Simulation summary

NiCo2SiGe in P-6m2 (at 3 GPa) was studied in r²SCAN, where its relative volume variation equals -1.427 %.
Within r²SCAN, MgCdZnO₃ in P3m1 (under 15 GPa) is found to have a relative volume variation of -9.527 %.
Cu₃AsSe₃S in R3m (under 4 GPa) was studied in r²SCAN, where its relative volume variation equals -4.928 %.
FeCu₄S₄ in I4̄2m (under 4.5 GPa) was studied in r²SCAN, where its relative volume variation equals -4.579 %.
Within r²SCAN, CuAl2-type AgIn₂ (under 0.5 GPa) is found to have a relative volume variation of -0.799 %.
Within r²SCAN, ordered In₀.₅Al₀.₅P₀.₅As₀.₅ in R3m (under 2 GPa) is found to have a relative volume variation of -2.592 %.
Within r²SCAN, Ga₂AlP₂Sb in I4̄m2 (under 1.5 GPa) is found to have a relative volume variation of -1.894 %.
Within r²SCAN, Ba₄Hf₃O₁₀ in I4/mmm (under 2 GPa) is found to have a relative volume variation of -1.332 %.
ordered In₀.₂₅Al₀.₇₅N in P3m1 (under 16 GPa) was studied in r²SCAN, where its relative volume variation equals -7.096 %.
ordered Sc₀.₇₅In₀.₂₅N in I4/mmm (under 1.5 GPa) was studied in r²SCAN, where its relative volume variation equals -0.727 %.
Within r2SCAN+rVV10, ordered HfPtSe₃.₅Te₀.₅ in P3m1 (under 4 GPa) is found to have a relative volume variation of -9.014 %.
Within r2SCAN+D3(BJ), W3MoS3Se5 in P3m1 (at 3 GPa) is found to have a relative volume variation of -5.131 %.